Relaxed structures from a DFT study of In on Ag's site at the coherent twin boundary on (111) in Ag (Fm-3m)

They can include metastable forms, forms that only their symmetry keeps from distorting, and reference structures, such as a clean host or a free molecule. Many lattices were held, and may come from another functional. Learned potentials proposed many of the starting structures, and made any amorphous part.

A periodic cell with the fault and a point defect at one site (167 Ag and 1 In atoms), relaxed in r2SCAN:
168
Lattice="8.7106 -5.0291 0 0 10.0582 0 0 0 33.2291" pbc="T T T"
Ag 5.803 -3.351 2.341
Ag 1.451 -0.838 2.338
Ag 4.354 -0.836 2.342
Ag 7.258 -0.84 2.342
Ag 0 1.676 2.338
Ag 2.907 1.679 2.341
Ag 5.81 1.677 2.342
Ag 1.453 4.189 2.342
Ag 4.357 4.193 2.342
Ag 7.259 4.191 2.338
Ag 0 6.701 2.341
Ag 2.901 6.706 2.342
Ag 7.247 -4.184 4.7
Ag 2.907 -1.678 4.715
Ag 5.803 -1.674 4.717
Ag 1.464 0.845 4.7
Ag 4.36 0.84 4.717
Ag 7.259 0.833 4.717
Ag 0 3.357 4.715
Ag 2.908 3.356 4.717
Ag 5.804 3.351 4.715
Ag 1.452 5.862 4.717
Ag 4.351 5.869 4.717
Ag 0 8.368 4.7
Ag 4.354 -2.514 7.103
Ag 7.245 -2.495 7.103
In 0 0 7.103
Ag 2.927 0.002 7.103
Ag 5.807 0 7.103
Ag 1.465 2.534 7.103
Ag 4.357 2.515 7.103
Ag 7.249 2.493 7.103
Ag 0 5.028 7.103
Ag 2.904 5.029 7.103
Ag 5.784 5.031 7.103
Ag 1.462 7.522 7.103
Ag 7.247 -4.184 9.505
Ag 2.907 -1.678 9.49
Ag 5.803 -1.674 9.488
Ag 1.464 0.845 9.505
Ag 4.36 0.84 9.488
Ag 7.259 0.833 9.488
Ag 0 3.357 9.49
Ag 2.908 3.356 9.488
Ag 5.804 3.351 9.49
Ag 1.452 5.862 9.488
Ag 4.351 5.869 9.488
Ag 0 8.368 9.505
Ag 5.803 -3.351 11.864
Ag 1.451 -0.838 11.867
Ag 4.354 -0.836 11.863
Ag 7.258 -0.84 11.863
Ag 0 1.676 11.867
Ag 2.907 1.679 11.864
Ag 5.81 1.677 11.863
Ag 1.453 4.189 11.863
Ag 4.357 4.193 11.863
Ag 7.259 4.191 11.867
Ag 0 6.701 11.864
Ag 2.901 6.706 11.863
Ag 4.355 -2.514 14.233
Ag 7.258 -2.515 14.235
Ag 0 0 14.239
Ag 2.903 0.001 14.235
Ag 5.807 0 14.232
Ag 1.452 2.514 14.235
Ag 4.356 2.515 14.233
Ag 7.259 2.514 14.235
Ag 0 5.028 14.233
Ag 2.904 5.029 14.232
Ag 5.807 5.03 14.235
Ag 1.451 7.543 14.235
Ag 7.258 -4.191 16.606
Ag 2.904 -1.676 16.604
Ag 5.807 -1.676 16.603
Ag 1.452 0.839 16.606
Ag 4.356 0.838 16.603
Ag 7.259 0.838 16.603
Ag 0 3.353 16.604
Ag 2.904 3.353 16.603
Ag 5.807 3.353 16.604
Ag 1.452 5.867 16.603
Ag 4.355 5.867 16.603
Ag 0 8.381 16.606
Ag 5.807 -3.352 18.975
Ag 1.452 -0.838 18.975
Ag 4.355 -0.838 18.974
Ag 7.258 -0.838 18.974
Ag 0 1.677 18.975
Ag 2.904 1.677 18.975
Ag 5.807 1.676 18.974
Ag 1.452 4.191 18.974
Ag 4.355 4.191 18.974
Ag 7.258 4.191 18.975
Ag 0 6.705 18.975
Ag 2.903 6.705 18.974
Ag 4.355 -2.514 21.344
Ag 7.259 -2.515 21.344
Ag 0 0 21.344
Ag 2.904 0 21.344
Ag 5.807 0 21.344
Ag 1.452 2.514 21.344
Ag 4.356 2.515 21.344
Ag 7.259 2.514 21.344
Ag 0 5.029 21.344
Ag 2.904 5.029 21.344
Ag 5.807 5.029 21.344
Ag 1.452 7.544 21.344
Ag 7.258 -4.19 23.717
Ag 2.903 -1.676 23.717
Ag 5.807 -1.677 23.717
Ag 1.453 0.839 23.717
Ag 4.355 0.838 23.717
Ag 7.259 0.838 23.717
Ag 0 3.352 23.717
Ag 2.903 3.353 23.717
Ag 5.808 3.353 23.717
Ag 1.452 5.868 23.717
Ag 4.356 5.867 23.717
Ag 0 8.381 23.717
Ag 4.355 -2.514 26.09
Ag 7.259 -2.515 26.09
Ag 0 0 26.09
Ag 2.904 0 26.09
Ag 5.807 0 26.09
Ag 1.452 2.514 26.09
Ag 4.356 2.515 26.09
Ag 7.259 2.514 26.09
Ag 0 5.029 26.09
Ag 2.904 5.029 26.09
Ag 5.807 5.029 26.09
Ag 1.452 7.544 26.09
Ag 5.807 -3.352 28.459
Ag 1.452 -0.838 28.459
Ag 4.355 -0.838 28.46
Ag 7.258 -0.838 28.46
Ag 0 1.677 28.459
Ag 2.904 1.677 28.459
Ag 5.807 1.676 28.46
Ag 1.452 4.191 28.46
Ag 4.355 4.191 28.46
Ag 7.258 4.191 28.459
Ag 0 6.705 28.459
Ag 2.903 6.705 28.46
Ag 7.258 -4.191 30.828
Ag 2.904 -1.676 30.83
Ag 5.807 -1.676 30.831
Ag 1.452 0.839 30.828
Ag 4.356 0.838 30.831
Ag 7.259 0.838 30.831
Ag 0 3.353 30.83
Ag 2.904 3.353 30.831
Ag 5.807 3.353 30.83
Ag 1.452 5.867 30.831
Ag 4.355 5.867 30.831
Ag 0 8.381 30.828
Ag 4.355 -2.514 33.201
Ag 7.258 -2.515 33.199
Ag 0 0 33.195
Ag 2.903 0.001 33.199
Ag 5.807 0 33.202
Ag 1.452 2.514 33.199
Ag 4.356 2.515 33.201
Ag 7.259 2.514 33.199
Ag 0 5.028 33.201
Ag 2.904 5.029 33.202
Ag 5.807 5.03 33.199
Ag 1.451 7.543 33.199

A periodic cell with the fault and a point defect at one site (167 Ag and 1 In atoms), relaxed in r2SCAN:
168
Lattice="8.7106 -5.0291 0 0 10.0582 0 0 0 33.2291" pbc="T T T"
Ag 5.803 -3.35 2.347
Ag 8.699 -3.346 2.328
Ag 4.358 -0.84 2.343
Ag 7.255 -0.836 2.347
Ag 2.915 1.683 2.328
Ag 5.811 1.679 2.347
Ag 1.452 4.194 2.343
Ag 4.359 4.193 2.347
Ag 7.256 4.19 2.343
Ag 0 6.701 2.347
Ag 2.903 6.701 2.347
Ag 1.452 9.207 2.328
Ag 5.807 -1.676 4.726
Ag 8.699 -1.657 4.726
In 1.452 0.838 4.728
Ag 4.378 0.838 4.726
Ag 7.259 0.838 4.726
Ag 8.7 3.333 4.726
Ag 2.915 3.372 4.726
Ag 5.807 3.353 4.726
Ag 1.452 5.867 4.726
Ag 4.355 5.867 4.726
Ag 7.237 5.868 4.726
Ag 2.914 8.362 4.726
Ag 4.359 -2.517 7.11
Ag 7.256 -2.513 7.114
Ag 2.915 -0.007 7.128
Ag 5.811 -0.002 7.11
Ag 1.452 2.528 7.128
Ag 4.359 2.516 7.114
Ag 7.255 2.512 7.11
Ag 0 5.033 7.11
Ag 2.904 5.033 7.11
Ag 5.803 5.027 7.11
Ag 8.699 5.022 7.128
Ag 1.452 7.54 7.114
Ag 7.257 -4.19 9.489
Ag 5.805 -1.675 9.489
Ag 8.709 -1.675 9.489
Ag 1.452 0.838 9.492
Ag 4.357 0.839 9.489
Ag 7.259 0.838 9.489
Ag 2.905 3.354 9.489
Ag 5.809 3.354 9.489
Ag 1.452 5.865 9.489
Ag 4.355 5.867 9.489
Ag 0 8.38 9.489
Ag 2.903 8.38 9.489
Ag 5.807 -3.352 11.859
Ag 1.452 -0.839 11.861
Ag 4.354 -0.838 11.86
Ag 7.258 -0.838 11.859
Ag 0 1.677 11.861
Ag 2.904 1.677 11.861
Ag 5.807 1.677 11.859
Ag 1.452 4.19 11.86
Ag 4.356 4.191 11.859
Ag 7.26 4.192 11.86
Ag 0 6.705 11.859
Ag 2.903 6.705 11.859
Ag 4.355 -2.515 14.23
Ag 7.259 -2.514 14.231
Ag 0 0 14.232
Ag 2.903 0 14.232
Ag 5.807 0 14.23
Ag 1.452 2.514 14.232
Ag 4.355 2.515 14.231
Ag 7.259 2.514 14.23
Ag 0 5.029 14.23
Ag 2.904 5.029 14.23
Ag 5.807 5.029 14.23
Ag 1.452 7.544 14.231
Ag 7.259 -4.191 16.6
Ag 2.904 -1.677 16.6
Ag 5.807 -1.676 16.6
Ag 1.452 0.838 16.602
Ag 4.356 0.838 16.6
Ag 7.259 0.838 16.6
Ag 0 3.353 16.6
Ag 2.904 3.353 16.6
Ag 5.807 3.353 16.6
Ag 1.452 5.867 16.6
Ag 4.355 5.867 16.6
Ag 0 8.382 16.6
Ag 5.807 -3.353 18.971
Ag 1.452 -0.839 18.971
Ag 4.355 -0.838 18.971
Ag 7.259 -0.838 18.971
Ag 0 1.677 18.971
Ag 2.904 1.677 18.971
Ag 5.807 1.676 18.971
Ag 1.452 4.191 18.971
Ag 4.355 4.191 18.971
Ag 7.259 4.191 18.971
Ag 0 6.705 18.971
Ag 2.904 6.705 18.971
Ag 4.355 -2.514 21.34
Ag 7.259 -2.515 21.34
Ag 0 0 21.34
Ag 2.904 0 21.34
Ag 5.807 0 21.34
Ag 1.452 2.515 21.34
Ag 4.355 2.515 21.34
Ag 7.259 2.515 21.34
Ag 0 5.029 21.34
Ag 2.904 5.029 21.34
Ag 5.807 5.029 21.34
Ag 1.452 7.544 21.34
Ag 7.259 -4.191 23.715
Ag 2.903 -1.676 23.715
Ag 5.807 -1.676 23.715
Ag 1.452 0.838 23.714
Ag 4.355 0.838 23.715
Ag 7.259 0.838 23.714
Ag 0 3.353 23.715
Ag 2.904 3.353 23.715
Ag 5.807 3.353 23.715
Ag 1.452 5.867 23.715
Ag 4.355 5.867 23.714
Ag 0 8.382 23.715
Ag 4.355 -2.515 26.089
Ag 7.258 -2.514 26.088
Ag 0 0 26.088
Ag 2.904 0 26.088
Ag 5.807 0.001 26.089
Ag 1.452 2.515 26.088
Ag 4.356 2.515 26.088
Ag 7.259 2.514 26.089
Ag -0.001 5.029 26.089
Ag 2.904 5.029 26.089
Ag 5.807 5.03 26.089
Ag 1.452 7.543 26.088
Ag 5.806 -3.352 28.461
Ag 8.71 -3.352 28.457
Ag 4.355 -0.838 28.459
Ag 7.258 -0.838 28.461
Ag 2.904 1.677 28.457
Ag 5.808 1.677 28.461
Ag 1.452 4.191 28.459
Ag 4.356 4.191 28.461
Ag 7.259 4.191 28.459
Ag 0 6.705 28.461
Ag 2.903 6.705 28.461
Ag 1.452 9.219 28.457
Ag 7.259 -4.19 30.829
Ag 2.903 -1.677 30.829
Ag 5.806 -1.675 30.832
Ag 1.452 0.838 30.823
Ag 4.355 0.839 30.829
Ag 7.259 0.838 30.833
Ag -0.001 3.352 30.829
Ag 2.904 3.352 30.829
Ag 5.809 3.354 30.832
Ag 1.452 5.866 30.832
Ag 4.355 5.867 30.833
Ag 0.001 8.381 30.829
Ag 7.255 -2.512 33.199
Ag 0.001 0 33.195
Ag 2.903 0 33.195
Ag 5.806 0.003 33.202
Ag 8.709 -0.002 33.202
Ag 1.452 2.514 33.195
Ag 4.359 2.517 33.199
Ag 7.262 2.515 33.202
Ag 2.905 5.027 33.202
Ag 5.809 5.032 33.202
Ag 1.452 7.539 33.199
Ag 4.352 7.544 33.202

A periodic cell with the fault and a point defect at one site (167 Ag and 1 In atoms), relaxed in r2SCAN:
168
Lattice="8.7106 -5.0291 0 0 10.0582 0 0 0 33.2291" pbc="T T T"
Ag 5.807 -3.353 2.354
Ag 8.688 -3.353 2.354
Ag 4.367 -0.858 2.354
Ag 7.259 -0.838 2.354
In 2.904 1.676 2.353
Ag 5.83 1.676 2.354
Ag 1.44 4.211 2.354
Ag 4.367 4.211 2.354
Ag 7.259 4.191 2.354
Ag 0 6.705 2.354
Ag 2.904 6.705 2.354
Ag 1.44 9.2 2.354
Ag 5.811 -1.679 4.734
Ag 8.707 -1.674 4.739
Ag 7.263 0.836 4.734
Ag 5.811 3.355 4.739
Ag 8.707 3.35 4.734
Ag 1.452 5.872 4.734
Ag 4.355 5.872 4.734
Ag 7.255 5.865 4.734
Ag 2.904 8.378 4.739
Ag 1.44 0.831 4.754
Ag 4.367 0.831 4.754
Ag 2.904 3.367 4.754
Ag 4.357 -2.513 7.114
Ag 7.259 -2.516 7.114
Ag 2.904 0 7.119
Ag 5.81 -0.002 7.117
Ag 1.452 2.514 7.119
Ag 4.355 2.514 7.119
Ag 7.259 2.513 7.114
Ag 0.002 5.03 7.114
Ag 2.904 5.033 7.117
Ag 5.805 5.03 7.114
Ag 8.707 5.027 7.117
Ag 1.45 7.545 7.114
Ag 7.258 -4.191 9.489
Ag 2.904 -1.677 9.489
Ag 5.808 -1.677 9.489
Ag 1.451 0.838 9.491
Ag 4.356 0.838 9.491
Ag 7.259 0.838 9.489
Ag 0 3.353 9.489
Ag 2.904 3.354 9.491
Ag 5.807 3.353 9.489
Ag 1.452 5.868 9.489
Ag 4.355 5.868 9.489
Ag 0 8.381 9.489
Ag 5.807 -3.353 11.859
Ag 1.452 -0.839 11.859
Ag 4.356 -0.839 11.859
Ag 7.259 -0.838 11.859
Ag 0 1.676 11.859
Ag 2.904 1.676 11.86
Ag 5.807 1.676 11.859
Ag 1.452 4.191 11.859
Ag 4.356 4.191 11.859
Ag 7.259 4.191 11.859
Ag 0 6.705 11.859
Ag 2.904 6.705 11.859
Ag 4.356 -2.515 14.229
Ag 7.259 -2.515 14.229
Ag 0 0 14.229
Ag 2.904 0 14.229
Ag 5.807 0 14.229
Ag 1.452 2.515 14.229
Ag 4.355 2.515 14.229
Ag 7.259 2.514 14.229
Ag 0 5.029 14.229
Ag 2.904 5.029 14.229
Ag 5.807 5.029 14.229
Ag 1.452 7.544 14.229
Ag 7.259 -4.191 16.599
Ag 2.904 -1.676 16.599
Ag 5.807 -1.676 16.599
Ag 1.451 0.838 16.599
Ag 4.356 0.838 16.599
Ag 7.259 0.838 16.599
Ag 0 3.353 16.599
Ag 2.904 3.353 16.599
Ag 5.807 3.353 16.599
Ag 1.452 5.867 16.599
Ag 4.355 5.867 16.599
Ag 0 8.382 16.599
Ag 5.807 -3.353 18.969
Ag 1.452 -0.838 18.969
Ag 4.355 -0.838 18.969
Ag 7.259 -0.838 18.969
Ag 0 1.676 18.969
Ag 2.904 1.676 18.969
Ag 5.807 1.676 18.969
Ag 1.452 4.191 18.969
Ag 4.355 4.191 18.969
Ag 7.259 4.191 18.969
Ag 0 6.705 18.969
Ag 2.904 6.706 18.969
Ag 4.355 -2.514 21.338
Ag 7.259 -2.515 21.338
Ag 0 0 21.338
Ag 2.904 -0.001 21.338
Ag 5.807 0 21.338
Ag 1.451 2.515 21.338
Ag 4.356 2.515 21.338
Ag 7.259 2.514 21.338
Ag 0 5.029 21.338
Ag 2.904 5.029 21.338
Ag 5.807 5.029 21.338
Ag 1.452 7.544 21.338
Ag 7.259 -4.191 23.712
Ag 2.904 -1.677 23.712
Ag 5.807 -1.677 23.712
Ag 1.452 0.838 23.711
Ag 4.355 0.838 23.711
Ag 7.259 0.839 23.712
Ag 0 3.353 23.712
Ag 2.904 3.353 23.711
Ag 5.807 3.353 23.712
Ag 1.451 5.867 23.712
Ag 4.356 5.867 23.712
Ag 0 8.381 23.712
Ag 4.355 -2.515 26.086
Ag 7.259 -2.514 26.086
Ag 0 0 26.085
Ag 2.904 -0.001 26.083
Ag 5.807 0 26.085
Ag 1.451 2.515 26.083
Ag 4.356 2.515 26.083
Ag 7.259 2.515 26.086
Ag 0 5.029 26.086
Ag 2.904 5.029 26.085
Ag 5.807 5.029 26.086
Ag 1.452 7.543 26.086
Ag 2.904 1.676 28.449
Ag 5.807 -3.353 28.457
Ag 1.452 -0.839 28.454
Ag 4.355 -0.839 28.454
Ag 7.258 -0.837 28.456
Ag 0 1.677 28.454
Ag 5.807 1.677 28.454
Ag 1.451 4.191 28.454
Ag 4.356 4.191 28.454
Ag 7.26 4.192 28.456
Ag 0 6.705 28.457
Ag 2.904 6.704 28.456
Ag 7.26 -4.189 30.827
Ag 5.805 -1.677 30.827
Ag 8.707 -1.674 30.824
Ag 1.452 0.838 30.821
Ag 4.355 0.838 30.821
Ag 7.258 0.84 30.827
Ag 2.904 3.352 30.821
Ag 5.811 3.355 30.824
Ag 1.45 5.865 30.827
Ag 4.357 5.865 30.827
Ag 0.002 8.382 30.827
Ag 2.904 8.378 30.824
Ag 7.255 -2.512 33.202
Ag 2.904 -0.014 33.182
Ag 5.81 -0.002 33.197
Ag 8.707 0.002 33.202
Ag 1.44 2.522 33.182
Ag 4.367 2.522 33.182
Ag 7.263 2.517 33.202
Ag 2.904 5.033 33.197
Ag 5.811 5.031 33.202
Ag 8.707 5.027 33.197
Ag 1.452 7.539 33.202
Ag 4.355 7.539 33.202

A periodic cell with the fault and a point defect at one site (167 Ag and 1 In atoms), relaxed in r2SCAN:
168
Lattice="8.7106 -5.0291 0 0 10.0582 0 0 0 33.2291" pbc="T T T"
Ag 5.804 -3.351 2.367
Ag 1.464 -0.845 2.382
Ag 4.359 -0.84 2.362
Ag 7.259 -0.834 2.362
Ag 0 1.69 2.382
Ag 2.907 1.678 2.367
Ag 5.803 1.674 2.362
Ag 1.452 4.195 2.362
Ag 4.351 4.189 2.362
Ag 7.247 4.184 2.382
Ag 0 6.702 2.367
Ag 2.907 6.703 2.362
Ag 7.259 -4.191 4.743
Ag 2.907 -1.678 4.74
Ag 5.81 -1.676 4.737
Ag 1.452 0.838 4.743
Ag 4.354 0.836 4.737
Ag 7.257 0.84 4.737
Ag 0 3.357 4.74
Ag 2.901 3.353 4.737
Ag 5.803 3.351 4.74
Ag 1.453 5.869 4.737
Ag 4.356 5.865 4.737
Ag 0 8.382 4.743
Ag 4.356 -2.515 7.111
Ag 7.259 -2.514 7.114
Ag 0 0 7.119
Ag 2.904 0 7.114
Ag 5.807 0 7.111
Ag 1.452 2.515 7.114
Ag 4.354 2.514 7.111
Ag 7.259 2.515 7.114
Ag 0 5.03 7.111
Ag 2.904 5.029 7.111
Ag 5.807 5.029 7.114
Ag 1.452 7.544 7.114
Ag 7.258 -4.191 9.488
Ag 2.904 -1.676 9.486
Ag 5.807 -1.676 9.486
Ag 1.452 0.839 9.488
Ag 4.356 0.838 9.486
Ag 7.259 0.838 9.486
Ag 0 3.353 9.486
Ag 2.904 3.353 9.486
Ag 5.807 3.353 9.486
Ag 1.452 5.867 9.486
Ag 4.355 5.867 9.486
Ag 0 8.381 9.488
Ag 5.807 -3.353 11.857
Ag 1.452 -0.838 11.857
Ag 4.355 -0.838 11.856
Ag 7.258 -0.838 11.856
Ag 0 1.677 11.857
Ag 2.904 1.677 11.857
Ag 5.807 1.676 11.856
Ag 1.452 4.191 11.856
Ag 4.355 4.191 11.856
Ag 7.258 4.191 11.857
Ag 0 6.705 11.857
Ag 2.903 6.705 11.856
Ag 4.355 -2.514 14.227
Ag 7.259 -2.515 14.226
Ag 0 0 14.227
Ag 2.903 0 14.226
Ag 5.807 0 14.227
Ag 1.452 2.514 14.226
Ag 4.356 2.515 14.227
Ag 7.259 2.515 14.226
Ag 0 5.029 14.227
Ag 2.904 5.029 14.227
Ag 5.807 5.029 14.226
Ag 1.452 7.544 14.226
Ag 7.258 -4.191 16.596
Ag 2.903 -1.676 16.596
Ag 5.807 -1.677 16.596
Ag 1.452 0.838 16.596
Ag 4.355 0.838 16.596
Ag 7.259 0.839 16.596
Ag 0 3.352 16.596
Ag 2.903 3.353 16.596
Ag 5.807 3.353 16.596
Ag 1.452 5.868 16.596
Ag 4.356 5.867 16.596
Ag 0 8.381 16.596
Ag 5.808 -3.353 18.966
Ag 1.452 -0.838 18.966
Ag 4.355 -0.838 18.966
Ag 7.259 -0.838 18.966
Ag 0 1.677 18.966
Ag 2.903 1.676 18.966
Ag 5.807 1.676 18.966
Ag 1.452 4.191 18.966
Ag 4.355 4.191 18.966
Ag 7.258 4.191 18.966
Ag 0 6.706 18.966
Ag 2.903 6.705 18.966
Ag 4.356 -2.515 21.336
Ag 7.259 -2.514 21.335
Ag 0 0 21.335
Ag 2.904 0 21.335
Ag 5.807 0 21.336
Ag 1.452 2.515 21.335
Ag 4.355 2.514 21.336
Ag 7.259 2.514 21.335
Ag 0 5.029 21.336
Ag 2.904 5.029 21.336
Ag 5.807 5.029 21.335
Ag 1.452 7.543 21.335
Ag 7.258 -4.19 23.708
Ag 2.904 -1.676 23.709
Ag 5.807 -1.676 23.711
Ag 1.453 0.839 23.708
Ag 4.356 0.838 23.711
Ag 7.259 0.838 23.711
Ag 0 3.353 23.709
Ag 2.904 3.353 23.711
Ag 5.807 3.353 23.709
Ag 1.452 5.867 23.711
Ag 4.355 5.867 23.711
Ag 0 8.381 23.708
Ag 4.354 -2.514 26.084
Ag 7.258 -2.515 26.082
Ag 0 0 26.077
Ag 2.904 0.001 26.082
Ag 5.807 0 26.085
Ag 1.452 2.514 26.082
Ag 4.357 2.515 26.084
Ag 7.259 2.514 26.082
Ag 0 5.028 26.084
Ag 2.904 5.029 26.085
Ag 5.807 5.03 26.082
Ag 1.451 7.543 26.082
Ag 1.452 -0.838 28.448
Ag 0 1.676 28.448
Ag 7.259 4.191 28.448
Ag 5.803 -3.351 28.452
Ag 4.354 -0.836 28.455
Ag 7.257 -0.84 28.455
Ag 2.907 1.678 28.452
Ag 5.81 1.676 28.455
Ag 1.453 4.189 28.455
Ag 4.356 4.193 28.455
Ag 0 6.701 28.452
Ag 2.901 6.705 28.455
Ag 7.247 -4.184 30.81
Ag 2.907 -1.678 30.825
Ag 5.803 -1.674 30.83
Ag 1.464 0.845 30.81
Ag 4.359 0.84 30.83
Ag 7.259 0.834 30.83
Ag 0 3.356 30.825
Ag 2.908 3.355 30.83
Ag 5.804 3.351 30.825
Ag 1.452 5.863 30.83
Ag 4.351 5.87 30.83
Ag 0 8.368 30.81
Ag 4.355 -2.515 33.21
Ag 7.247 -2.495 33.21
In 0 0 33.211
Ag 2.927 0 33.21
Ag 5.807 0 33.21
Ag 1.463 2.534 33.21
Ag 4.355 2.515 33.21
Ag 7.247 2.495 33.21
Ag 0 5.029 33.21
Ag 2.904 5.029 33.21
Ag 5.784 5.029 33.21
Ag 1.463 7.524 33.21
